DFT results

ZrSiC₂ (space group P3m1, #156) by HSEsol → calculated largest E_g near the Fermi energy 0.951 eV, calculated E_LUMO − E_HOMO 0.951 eV
Si₂GeSn(010) surface (space group Cm, #8), film thickness 10.3 Å by DFT-PBEsol → calculated band-gap energy 0.0 eV